{"formula": "ZrTa2Rh9", "sg": "P-3m1", "case": "[11-20] axis strained uniaxially by +1%", "xc": "DFT-HSE06", "average DOS within approximately ±0.4 eV of the Fermi level [states/eV per atom]": 0.413, "total energy per atom referenced to zero strain [meV/atom]": 1.821, "applied uniaxial stress (σ > 0 for tension) [GPa]": 4.048}
{"formula": "Ge2In2Te5", "sg": "P-3m1", "xc": "LDA (VWN)+SOC", "calculated band gap [eV]": 0.00}
{"formula": "In3Ga3SSe5", "sg": "Cm", "case": "+1.5% biaxial strain in (001), no Poisson relaxation", "xc": "rVV10", "total energy per atom referenced to zero strain [meV/atom]": 2.394, "direction-averaged in-plane stress σ_ip (positive for tension) [GPa]": 0.877}
{"formula": "Li2TeS", "sg": "Cm", "xc": "DFT-r2SCAN", "volumetric mass density [g/cm3]": 3.077, "average distance from each atom to its closest neighbor [angstrom]": 2.465, "mean nearest-neighbor distance d_NN(S) [angstrom]": 2.457, "mean nearest-neighbor distance d_NN(Te) [angstrom]": 2.488}
{"formula": "Au2Br3Cl", "sg": "Pm", "xc": "r2SCAN+D3(BJ)", "lowest q = 0 optical phonon frequency ν_opt (minus sign if imaginary) [cm-1]": 16.81}
{"formula": "Sr2LuPO6", "sg": "Fm-3m", "xc": "DFT-PBEsol", "modulus of rigidity (Hill average) [GPa]": 102.5, "Hill-averaged Young's modulus [GPa]": 258.0, "ν_H": 0.258, "polycrystalline longitudinal elastic wave velocity v_l [km/s]": 6.792, "v_t (polycrystal) [km/s]": 3.880}
{"formula": "NaBiZr2O6", "sg": "Imm2", "xc": "r2SCAN+D3(BJ)-ATM", "formation enthalpy [eV atom⁻¹]": -2.83}
{"formula": "Li2InGaS3Se", "sg": "P1", "xc": "DFT (LDA)", "calculated band gap [eV]": 2.30}